Crystal, Symmetry, Case, Theory, Remark, Result
Ga4Al3P7, "I-4m2, no. 119", "P-site O (O_P) (site 3 of 4), 14.3% O-doped", TASK, -, theoretical widest band gap in the vicinity of the Fermi level 0.828 eV; theoretical E_gap (HOMO-LUMO) 0.000 eV
Pt2Ag3, I4/mmm, "(101) surface, 8.3 Å film", DFT (r2SCAN), -, theoretical VBM–CBM gap 0.00 eV
CrRu2(001) surface, "C2/m, no. 12", 6.0 Å thick film, DFT-PBEsol, -, "near-Fermi-level density of states (DOS, window half-width ≈ 0.2 eV) 1.403 states/eV per atom; spin polarization near the Fermi level -1.04 %; maximum spin magnetic moment on a single atom 1.519 Bohr magnetons"
Pd3Te8, "R-3, no. 148", -, OFR2, -, "near-Fermi-level density of states (DOS, window half-width ≈ 0.4 eV) 0.535 states/eV per atom"
SrFeB(100) surface, "P4/nmm, no. 129", 7.4 Å thick film, DFT-PBEsol, -, theoretical VBM–CBM gap 0.00 eV
Ta4W2Mo3, "P-3m1, no. 164", "Mo-site Ti (Ti_Mo) (8-fold site), 1 out of 12", r2SCAN+SOC, -, "near-Fermi-level density of states (DOS, window half-width ≈ 0.4 eV) 0.664 states/eV per atom"
MgPdGa(10-10) surface, "P-62m, no. 189", 14.9 Å thick film, hybrid DFT (HSE06), -, "near-Fermi-level density of states (DOS, window half-width ≈ 0.2 eV) 0.279 states/eV per atom"
Co2PdPtNi8, "C2/m, no. 12", -, EAM (force field), -, Hill shear modulus 70.03 GPa; Young's modulus (Voigt–Reuss–Hill average) 186.8 GPa; ω_max(Γ) of the simulation cell 305.6 cm-1; ΔE_mix vs. Cmmm CoPdNi4 and Cmmm CoPtNi4 4.328 meV atom⁻¹; ν_VRH 0.334; longitudinal sound velocity vl (polycrystalline) 5.117 km/s
CaAg2In, -, "(10-10)-cut slab, ca. 8 Å thick, in the ordered crystal's own setting", hybrid DFT (HSE06), -, theoretical VBM–CBM gap 0.00 eV
AlB2P2As, I-4m2, "(100) surface, 3.4 Å film", DFT-PBEsol, -, electron affinity (EA) 3.95 eV
Zr2N2Se, "P63/mmc, no. 194", -, DFT (LDA), doubtful: it includes the strain energy of another functional's geometry, formation energy from the elements -1.99 eV/atom
Si7C(100) surface, "I-42m, no. 121", 7.8 Å thick film, hybrid DFT (HSE06), -, E_vac − E_VBM 5.00 eV
Mg4La2RhAg, "Amm2, no. 38", -, rev-vdW-DF2, -, "near-Fermi-level density of states (DOS, window half-width ≈ 0.4 eV) 0.589 states/eV per atom"
ZnCd3Ta2N6, "C2/m, no. 12", -, vdW-DF-C09, doubtful: it includes the strain energy of another functional's geometry, ΔE_mix vs. C2/m Cd2TaN3 and C2/m Zn2TaN3 20.25 meV atom⁻¹
CuClI(100) surface, "P-1, no. 2", 8.1 Å thick film, r2SCAN+D4+SOC, doubtful: it includes the strain energy of another functional's geometry, surface energy 0.34 J m⁻²
Ti5Mo3N4, "Pmm2, no. 25", "neutral Ti vacancy (V_Ti) (site 2 of 5), 24 atoms/cell", GAM, -, "near-Fermi-level density of states (DOS, window half-width ≈ 0.4 eV) 0.642 states/eV per atom"